First-principles data

Calculations on 2H delafossite CuAlO<sub>2</sub> ((10-10)-plane biaxial strain: +1.5%, cell clamped out of plane) with r2SCAN meta-GGA yield a ΔE vs. the undeformed cell of 6.970 meV atom⁻¹ and a mean in-plane stress σ<sub>∥</sub> (positive = tensile) of 7.644 GPa.
With CHGNet 0.3.0 (machine-learned potential), we obtain for La4Zn4Al3In (space group Pm) (-2.25% uniaxial strain along [100], other dimensions held) a ΔE vs. the undeformed cell of 1.920 meV atom⁻¹ and a uniaxial stress (tension positive) of -1.164 GPa.